formula, space group, method, remark, highest Γ-point phonon frequency [cm-1]
Sr3HfTi2O9, P4/mmm, MACE-MPA-0+D3(BJ) (machine-learned potential), without LO-TO splitting, 825
TaMg, Pm-3m, PBEsol, without LO-TO splitting, 301